Computed values

1. PbBr2Cl2 (C2/m): HSE06 theoretical band gap 3.01 eV
2. cadmium titanium oxide (Cd2Ti3O8) (C2/m): r2SCAN (remark: without LO-TO splitting) highest zone-center phonon frequency 701 cm⁻¹